## B_i point defect near the interface of a-Al2O3 on a-InGaZn4O7, 1.2 Å into the amorphous InGaZn4O7 from interface 1, bonded to 3 O at charge +3, bonded to 3 O at charge +1
HISS results
remark: one site in one model; one charge is only metastable; the glass itself may hold the carrier; includes a wider rearrangement of the stack; not converged with the cell's size; its depth differs with its charge; the same calculation in HSE06 missed its lab check
trap energy E_T − E_V for the +3/+1 transition, with respect to the a-InGaZn4O7 valence band: 3.94 eV

## near-interface N_O in an a-HfO2/a-InGaZn4O7 stack, 2.9 Å into the amorphous InGaZn4O7 from interface 2, at a site bonded to 1 Ga + 3 Zn
TASK results
remark: one site in one model; a metastable level in HSE06; includes a wider rearrangement of the stack; not converged with the cell's size; its depth differs with its charge; the same calculation in HSE06 missed its lab check
trap energy E_T − E_V for the +2/+1 transition, with respect to the a-InGaZn4O7 valence band: 1.18 eV